gaseous Y(NCO)3, name: tris(isocyanato)yttrium | ωB97M-V//ωB97X-D3(BJ) | Y 5s share of the extra electron's orbital in the relaxed anion: 46 % | Y 4d share of the extra electron's orbital in the relaxed anion: 32 % | share of the extra electron's orbital in the relaxed anion that lies outside the free atoms' occupied shells: 19 % | root-mean-square radius of the extra electron's orbital in the relaxed anion: 2.1 Å